Computed values

When Al4SbSiTe3 (C2/m) is calculated with r2SCAN+D4, the enthalpy of formation is -0.30 eV per atom.